Computed values

Q: What does r2SCAN give for a pair made of an interstitial H atom and As incorporated on the Si sublattice (Hᵢ–As_Si) in α-quartz silica (spin-polarized, total moment 1 μB at charge state -1 and 0 μB at charge state -2, not the lowest-energy structure but a metastable one at charge state -1) (remark: one charge is never the lowest (negative U); the pair isn't bound at some charges; such values missed their lab check)?
A: The PL band width W(0 K) for hole capture by the -2 state is 0.60 eV.

Task: estimate the transition-state theory on rev-vdW-DF2//r2SCAN+rVV10 result for the reaction Ge-H* + PH3 → Ge-PH2* + H2 on (2×1)-reconstructed Si₀.₅Ge₀.₅(100) with each dimer atom capped by one H (at a gas pressure of 10 Pa, in a 1.22 nm² simulation cell) (remark: this method missed its lab check on sticking probabilities; one random arrangement of the alloy; with estimated vibrations).
Answer: base-10 logarithm of the unimolecular rate constant from the adsorbed state in s⁻¹ at 250 °C -6.4

Q: What does transition-state theory on rev-vdW-DF2//r2SCAN+rVV10 give for the reaction Mo(NtBu)2(NMe2)2 → Mo(NtBu)(NMe2)2* + NtBu* (Mo(NtBu)2(NMe2)2 = bis(tert-butylimido)bis(dimethylamido)molybdenum) at a full inhibitor layer of 3-hexyne (bound by hexyne → C6H9* + ½ H2; 3.4 per nm²) on bare W(110) surface (at a gas pressure of 10 Pa, in a 1.48 nm² simulation cell) (remark: not checked against measurements; from a constrained structure, not a true saddle; its electronic state is in doubt; the final products' energy is unknown; with estimated vibrations)?
A: The log10 of net reaction events per site per second at 150 °C, disregarding competing reactions is -89.1, the log10 of net reaction events per site per second at 250 °C, disregarding competing reactions is -73.4 and the log10 of net reaction events per site per second at 350 °C, disregarding competing reactions is -62.6.

Q: What does optB88-vdW//rev-vdW-DF2 give for the transformation of surface-bound Ti(NH₂)Cl into surface-bound Ti(HCl)(NH) on the nitrogen/titanium-terminated (100) face of TiN (remark: the same calculation in rev-vdW-DF2 missed its lab check)?
A: The E_a from the adsorbed reactant is 3.19 eV.

Task: estimate the r2SCAN with semicore states result for a Zn atom (bonded to 4 O at 1.93 to 2.25 Å) in amorphous oxide with a metal composition of In:Ga:Zn = 1:1:4 (quenched, defect-free, sample ID 2) (remark: such values missed their lab check; a learned potential made the glass).
Answer: ⁶⁷Zn quadrupolar coupling constant C_Q 28.2 MHz

Q: What does HISS give for nitrogen substituting for oxygen in amorphous indium gallium zinc oxide (In:Ga:Zn = 1:4:1) (on a threefold O site with Ga neighbors at 1.83, 1.87 and 1.97 Å in the pristine host, Fermi energy at the conduction band edge, with respect to ½N₂ and ½O₂) (remark: a learned potential made the glass; not checked against measurements, and a related check on crystals missed; one site in one model)?
A: The defect formation energy, q = +1 is 6.83 eV and the defect formation energy, q = -1 is 3.33 eV.

Q: What does optB88-vdW//rev-vdW-DF2 give for the reaction MoF6* → MoF5* + F* on Si-terminated tetragonal MoSi2(112) precovered with 9.7 F per nm² (1.24 nm² cell) (remark: the same calculation in rev-vdW-DF2 missed its lab check on clean surfaces' barriers; the surface itself rearranges; the layer rearranges into a higher form than its reference, and a lower one may exist; an adsorbed state may be short-lived; the barrier may be too high, as the path starts above the reactants' lowest state; may include a further rebuilding of the surface)?
A: The E_a from the adsorbed reactant is 0.30 eV.

Task: estimate the PBEsol on r2SCAN+rVV10 geometries result for RP Ba₄Sn₃O₁₀ (stress-free I4/mmm structure, axes of the undistorted Ruddlesden-Popper cell, a ≤ b) (remark: not checked against measurements).
Answer: mean O Born charge Z* parallel to a -2.41 e, average Born effective charge of O along the b axis -2.41 e and Born effective charge along c averaged over all O ions -2.37 e

Task: estimate the scalar-relativistic ωB97M-V result for the isolated neutral B–O diatomic system (CM-frame energies, classical scattering off the repulsive wall of the lowest electronic state found) (remark: not checked against measurements).
Answer: momentum transfer cross-section σ_mt at a collision energy of 100 eV 1.13 Å², momentum transfer cross-section σ_mt at a collision energy of 300 eV 0.562 Å², momentum transfer cross-section σ_mt at a collision energy of 1000 eV 0.195 Å² and momentum transfer cross-section σ_mt at a collision energy of 3000 eV 0.0629 Å²

Q: What does r2SCAN give for an O atom (bonded to 3 In and 1 Zn; 3.19 Å from the defect) at interstitial H (charge +1; as a hydroxyl; nearest metals Ga at 2.5 Å, In at 2.5 Å, In at 2.6 Å, Ga at 2.7 Å and In at 2.8 Å) in amorphous oxide with a metal composition of In:Ga:Zn = 4:2:3 (remark: such values missed their lab check; a learned potential made the glass)?
A: The NQCC C_Q for ¹⁷O is 2.82 MHz and the quadrupolar asymmetry is 0.75.

Task: estimate the r2SCAN result for an O atom (bonded to 1 In and 3 Zn; 2.60 Å from the defect) at an O vacancy holding one H (charge +1; as H on metal; the missing O was bonded to 1 In, 2 Ga and 1 Zn; nearest metals Ga at 1.8 Å, Ga at 2.1 Å, In at 2.2 Å, Zn at 2.4 Å and Zn at 3.6 Å) in amorphous oxide with a metal composition of In:Ga:Zn = 1:2:1 (remark: not checked against measurements; a learned potential made the glass; without the cell's charged background, about 0.2 eV higher per unit of positive charge; with the core hole its sign may differ).
Answer: initial-state O 1s core-level binding energy shift relative to the O average in the defect-free film 0.14 eV and initial-state O 1s core-level binding energy shift relative to the same atom in the defect-free structure 0.26 eV

Task: estimate the HISS result for an O-vacancy defect near the Hf₀.₅Zr₀.₅O₂(100) (orthorhombic)/Al₂O₃ (amorphous) interface (0.0 Å into the amorphous Al2O3 from interface 1, at a site bonded to 2 Al + 1 Hf + 1 Zr, Fermi level at the VBM of orthorhombic Hf0.5Zr0.5O2, against O2 molecules) (remark: one site in one model; a lower structure may be missing; not checked against measurements).
Answer: formation energy (q = +2) -3.40 eV

Task: estimate the optB88-vdW//r2SCAN+rVV10 result for (2,4-dimethylpentadienyl)(ethylcyclopentadienyl)ruthenium adsorbed on β-Si3N4(0001) with 6.0 OH and 6.0 NH per nm² (1.50 nm² cell) (remark: not checked against measurements; the slab has a lower form).
Answer: molecular adsorption energy (negative if bound) -1.14 eV

Q: What does r2SCAN give for an H atom (of a hydroxyl; nearest O at 0.971 and 2.26 Å; its O has Zn at 2.02 Å (which has 4 O), Zn at 2.05 Å (5 O)) at an O vacancy holding two H (charge +2; as one H on metal and a hydroxyl; the missing O was bonded to 1 Ga and 3 Zn; nearest metals Ga at 1.9 Å, Zn at 1.9 Å, Zn at 2.1 Å, Zn at 2.8 Å and Zn at 3.3 Å) in a-Ga-Zn-O (cation ratio Ga:Zn = 1:2) (remark: such values missed their lab check, which had only other elements; a learned potential made the glass)?
A: The C_Q (e²qQ/h) of ²H is 0.286 MHz and the quadrupolar asymmetry is 0.01.

Task: estimate the RPBE on r2SCAN geometries result for dissolved Mo in Nb2N (P-31m) (rich limits set by the pure elements or spontaneous vacancies, ignoring other compounds) (remark: the same calculation in r2SCAN missed its lab check; this route is in doubt).
Answer: equilibrium E_a for Nb-vacancy-assisted diffusion from the ground-state site, Nb-rich 5.58 eV and activation energy for Nb-vacancy-mediated diffusion at equilibrium under N-rich conditions, referenced to the most stable site 4.36 eV

Q: What does r2SCAN+rVV10 give for the reaction HfCl4 → HfCl3* + Cl* at a full inhibitor layer of bis(dimethylamino)dimethylsilane (bound by SiMe2(NMe2)2 + H* → SiC4H12N* + C2H7N; 1.7 per nm²), less one molecule per cell, on OH-terminated amorphous HfO₂ (6.7 OH nm⁻²) (lateral cell area: 1.19 nm²) (remark: not checked against measurements; one patch of a glass that a learned potential made)?
A: The transition-state energy referenced to the reactants at infinite separation is -1.88 eV, the energy barrier with respect to the adsorbed state is 0.27 eV, the change in transition-state energy due to the inhibitor (inhibited − uninhibited, most favorable site on each) is 0.39 eV and the final-state energy with products adsorbed, relative to reactants at infinite separation is -2.23 eV.

Q: What does r2SCAN ΔSCF give for a Ti atom (bonded to 6 N at 1.90 to 2.33 Å; bonded to the added N; in the electrode's outer plane) at N on O's site (2.1 Å into the monoclinic HfO2(010) from the electrode's outer plane) in a stack of monoclinic HfO2(010) between TiN(001) electrodes (remark: atoms' shifts narrowly missed their lab check; one small model of the interface; the stack has a lower, rebuilt form; includes a wider rearrangement of the stack; atoms move off their sites)?
A: The Ti 2p3/2 core-level binding energy referenced to E_F and calibrated against one experimental peak is 455.62 eV and the Ti 2p binding energy shift with respect to the average peak position within the electrode without the defect is 0.53 eV.

Q: What does rev-vdW-DF2 give for a 5-atom Cu cluster on monolayer WSe2 (lowest form found, unreacted with the surface) (remark: the same calculation in r2SCAN+rVV10 missed its lab check)?
A: The energy gain per atom on clustering of isolated adatoms (positive if clustering is favourable) is 1.06 eV, the energy required to detach a single atom from the cluster onto the bare surface as an isolated adatom is 1.50 eV, the energy per atom above the bulk-metal reference is 1.53 eV, the binding energy per atom relative to free atoms (positive = bound) is 2.07 eV and the fragmentation energy into adsorbed clusters of 3 and 2 atoms is 1.75 eV.

Q: What does ωB97X-D3(BJ) give for gaseous Mo(allyl)2⁺ (quartet, cation of: bis(allyl)molybdenum)?
A: The zero point energy (ZPE) is 3.823 eV.

Task: estimate the HSE06 result for interstitial H at the interfaces of SiO₂ with both polar surfaces of 4H-SiC (2.0 Å into the amorphous SiO2 from interface 2, the C face, (000-1), of 4H-SiC against SiO2, bonded to 1 O at charge +1, bonded to 1 C at charge -1) (remark: one site in one model; its depth differs with its charge; this method missed its lab check).
Answer: Fermi level above the 4H-SiC VBM at which charge states +1 and -1 have equal formation energy 1.39 eV, +1/-1 defect level measured down from the conduction-band bottom of 4H-SiC 1.74 eV, ε(+1/-1) − E_VBM, a-SiO₂ 3.66 eV and trap depth below the conduction band of amorphous SiO₂, +1/-1 transition 3.81 eV

Task: estimate the r2SCAN result for cation-codoped polar orthorhombic ZrO₂ containing Sc (12.5% of cation sites) and Ta (12.5% of cation sites) (stress-free, one Zr₂₄Sc₄Ta₄O₆₄ SQS, homogeneous ferroelectric reversal along the tetragonal-mediated path) (remark: not checked against measurements).
Answer: polarization switching barrier 48.4 meV per formula unit, energy of the switched state relative to the initial state, with the dopant sites unchanged -0.4 meV per formula unit and half of the polarisation reversal 2P_s along the c-axis 51.8 μC/cm2

Q: What does LDA give for cation-codoped polar orthorhombic HfO₂ containing Sc (3.12% of cation sites) and Ta (3.12% of cation sites) (unstressed, disorder represented by a single Hf₃₀ScTaO₆₄ quasirandom cell)?
A: The one third of the trace of the static dielectric tensor at fixed strain is 21.4, the static dielectric constant for E ∥ a (long axis), clamped cell is 19.3, the ε_22(0), electronic plus ionic, at fixed strain is 23.7 and the static relative permittivity ε_r along the polar c-axis at constant strain is 21.2.

Task: estimate the transition-state theory on r2SCAN+rVV10 result for the reaction O-H* + HfCl4 → O-HfCl3* + HCl at a full inhibitor layer of bis(dimethylamino)dimethylsilane (bound by SiMe2(NMe2)2 + H* → SiC4H12N* + C2H7N; 1.8 per nm²), less one molecule per cell, on OH-terminated amorphous Al₂O₃ (7.2 OH nm⁻²) (at a gas pressure of 10 Pa, in a 1.11 nm² simulation cell) (remark: not checked against measurements; one patch of a glass that a learned potential made; the slab has a lower form; with estimated vibrations).
Answer: k_B T² d ln k/dT for the reaction from the adsorbed state at 250 °C 0.99 eV, log10 of the prefactor of the reaction from the adsorbed state in s⁻¹ at 250 °C 13.1, base-10 logarithm of the unimolecular rate constant from the adsorbed state in s⁻¹ at 250 °C 3.6, log10 of the back-reaction rate constant in s⁻¹ at 250 °C 11.8, E_a,des of the gaseous product at 250 °C (Arrhenius) 0.21 eV and log10 of the attempt frequency for desorption of the volatile product in s⁻¹ at 250 °C 14.5

Task: estimate the rev-vdW-DF2 result for *N(CH₃)₃ → *CH₃N(CH₂)CH₃ + *H over Mo(110).
Answer: TS C···H distance (bond cleavage) 1.49 angstrom, abs(ν_imag) at the TS, rigid slab 1143 cm^-1, net QTAIM charge on the adsorbate in the transition state -0.34 e and ZPE difference between transition state and initial state -0.18 eV

Q: What does r2SCAN+rVV10 give for t-phase ZrO₂ (space group P42/nmc) with 6.25 cation% In and 6.25 cation% Nb (unstressed, disorder represented by a single Zr₂₈In₂Nb₂O₆₄ quasirandom cell)?
A: The effective coordination number of O is 3.2 and the average length of bonds to O is 2.134 angstrom.

Task: estimate the rev-vdW-DF2 result for SiH₃CH₂CHCH₂* → CH₂CHCH₂* + SiH₃* over Ni-terminated δ-Ni₂Si (100) (b < a < c) (remark: the barrier may be too low, as DFT didn't follow the whole path; it probably has a faster way to split).
Answer: TS C···Si distance (bond cleavage) 2.81 angstrom, abs(ν_imag) at the TS, rigid slab 146 cm^-1, net QTAIM charge on the adsorbate in the transition state -0.32 e and ZPE difference between transition state and initial state -0.07 eV

Task: estimate the PBEsol result for AsPtY (P6₃/mmc, No. 194) (r²SCAN geometry).
Answer: ρ₀λ product along a (constant mean free path approximation) 41.4 ×10⁻¹⁶ Ω m², c-axis ρ₀λ figure of merit in the constant-mean-free-path approximation 18.6 ×10⁻¹⁶ Ω m² and ratio λ/⟨σ⟩ of mean free path to direction-averaged conductivity (constant λ) 29.4 ×10⁻¹⁶ Ω m²

Task: estimate the r2SCAN-D4/SMD//B3LYP-D4 with 12 explicit outer waters result for the complex formation step C₃H₄N₂ + [Ga(C₃H₄N₂)(H₂O)₅]³⁺ ⇌ [Ga(C₃H₄N₂)₂(H₂O)₄]³⁺ + H₂O in aqueous medium (ligand, in any protonation state: imidazole) (remark: the same calculation in ωB97M-V/SMD missed its lab check; the method's mean absolute error on like measurements is 1.9 log units).
Answer: log10 of the association constant at 25 °C 3.2

Task: estimate the PBE0-D3(BJ)//ωB97X-D3(BJ) result for the gas-phase dissociative ionization e⁻ + ZnH(OSiMe3) → ZnH + OSiMe3⁺ (rearranged) + 2 e⁻ (remark: not checked against measurements).
Answer: thermochemical onset at 0 K 10.42 eV

Q: What does HSE06 give for an N dangling bond (backed by three Ga) with added H near the interface of Al2O3 on GaN(0001) (1.3 Å into the GaN from interface 2, the N face, (000-1), of GaN against Al2O3) (remark: one site in one model; a lower structure may be missing; not checked against measurements)?
A: The E_b(H) at constant q = 0 (vs. free H atom, E_b > 0 means bound) is 4.82 eV, the binding energy (BE) relative to gas-phase atomic H (E_F − E_VBM = 0 in GaN, positive means bound) is 4.82 eV, the H binding energy E_b (free-atom reference, positive if bound, E_F at GaN midgap) is 4.56 eV and the H binding energy E_b (free-atom reference, positive if bound, E_F at the GaN CBM) is 2.96 eV.

Q: What does r2SCAN-D4//ωB97X-D3(BJ) give for the gas-phase dissociative electron attachment e⁻ + SiMe → Si + CH3⁻ (remark: not checked against measurements)?
A: The thermochemical onset at 0 K is 2.95 eV.

Q: What does harmonic transition-state theory on r2SCAN+rVV10//rev-vdW-DF2 give for RuCl(CO)(a) → Ru(CO)(a) + Cl(a) on the Al-terminated (100) face of RuAl (remark: the same calculation in rev-vdW-DF2 missed its lab check on barriers)?
A: The log10(k_f/s⁻¹) at 200 °C is 7.5, the log10(k_f/s⁻¹) at 300 °C is 8.4, the log10(k_f/s⁻¹) at 400 °C is 9.1 and the log10 of the backward rate constant in site⁻¹ s⁻¹ at 300 °C and unit coverages is 8.7.